Calculated properties

- breaking of the Si-Si bond by HF in aqueous solution (SiGe modeled as the cluster SiH$_2$(OH)-Si(SiH$_3$)$_2$GeH$_3$), microsolvated by 3 extra waters, 1 mol/L etchant, associative route, not the most favorable path found: r2SCAN-D4/SMD//B3LYP-D4 (remark: this method missed its lab check) free energy of activation ΔG$_{act}$ (25 °C, max. rise from reactants or any prior minimum) 62.3 kJ/mol
- aqueous reaction Si(NH$_2$)F$_2$-N(SiH$_3$)$_2$ + HF$_2$⁻ (Si–N scission, SiN_x cluster model), 3 extra explicit H2O, [etchant] = 1 M, associative pathway: r2SCAN-D4/SMD//B3LYP-D4 (remark: this method missed its lab check; probably overstates the barrier, as another protonated group would leave first; ωB97M-V's Si-N barriers are far below those from measured etch rates) maximum Gibbs energy rise from the reactants or any on- or off-path minimum to a later transition state at 25 °C 68.4 kJ/mol, per-bond log10 TST rate (rate in s⁻¹) for 1 M etchant at T = 25 °C 0.8
- wet-etch step in which aqueous OH⁻ and N(CH$_3$)$_4$⁺ together break the Si-O bond of the SiO$_2$ model Si(OH)$_3$-OSiH$_3$, associative route in 1 M pre-associated etchant with 3 extra explicit solvent waters: ωB97M-V/SMD//B3LYP-D4 (remark: this method missed its lab check) free energy of activation ΔG$_{act}$ (25 °C, max. rise from reactants or any prior minimum) 52.5 kJ/mol, log10 of the Eyring rate constant per bond (s⁻¹) at 25 °C and 1 M preassociated etchant 3.6
- OH⁻-mediated Ga–P bond scission in the GaP model cluster Ga(OH)$_2$(H$_2$O)-PH$_2$ in water, 1 further explicit water, etchant at 1 mol/L, an alternative to the lowest path found, hydrolysis: PBE0-D3(BJ)/SMD//B3LYP-D4 (remark: this method missed its lab check; the metal has fewer neighbors than in many solids, so may react far more easily than its film; the metal may hold too few waters; with so few waters the separated reactants lie too high, so the etchant seems too reactive; ωB97M-V's barriers on metals are below measured ones) free energy of activation ΔG$_{act}$ (25 °C, max. rise from reactants or any prior minimum) 111.7 kJ/mol
- germanium–hydrogen bond hydrolysis in Ge(OH)$_3$-H by liquid water, alt. to lowest path found, direct mechanism with no adduct intermediate, pure H₂O, 3 additional explicit H₂O: ωB97M-V/SMD//B3LYP-D4 (remark: this method missed its lab check; ωB97M-V's barriers for Ge and SiGe are far above those from measured etch rates) free energy of activation ΔG$_{act}$ (25 °C, max. rise from reactants or any prior minimum) 145.7 kJ/mol
- the aqueous cleavage of the Si-O bond of Si(OH)3-OGe(OH)3 (a cluster model of SiGe's oxide) by OH⁻, 3 further explicit waters, etchant at 1 mol/L, associative path: PBE0-D3(BJ)/SMD//B3LYP-D4 (remark: this method missed its lab check) free energy of activation ΔG$_{act}$ (25 °C, max. rise from reactants or any prior minimum) 52.9 kJ/mol, per-bond log10 TST rate (rate in s⁻¹) for 1 M etchant at T = 25 °C 3.5
- aqueous cleavage of the Si-O bond of Si(CH3)3-OSiH3 (a cluster model of a low-k organosilicate) by water (helped by NH4⁺), 3 additional explicit water molecules, 1 M etchant, direct pathway without adduct formation: ωB97M-V/C-PCM//B3LYP-D4 (remark: this method missed its lab check) free energy of activation ΔG$_{act}$ (25 °C, max. rise from reactants or any prior minimum) 124.9 kJ/mol, per-bond log10 TST rate (rate in s⁻¹) for 1 M etchant at T = 25 °C -9.1
- Si–C bond cleavage by aqueous F⁻ in the low-k organosilicate cluster model Si(OH)$_2$F-CH$_3$, 3 extra explicit H2O, [etchant] = 1 M, associative pathway: DLPNO-CCSD(T)/CBS//B3LYP-D4 plus ωB97M-V/SMD solvation (remark: this method missed its lab check) free energy of activation ΔG$_{act}$ (25 °C, max. rise from reactants or any prior minimum) 176.7 kJ/mol, per-bond log10 TST rate (rate in s⁻¹) for 1 M etchant at T = 25 °C -18.2